Calculated properties

hexagonal CoCu2 (P-62m)
functional: PBEsol
computed band gap: 0.00 eV